Calculated properties

When VBiS4 (P2/m) (+0.75% uniaxial strain along [010]) is calculated with DFT (LDA), the largest spin moment on one atom is 0.005 μB.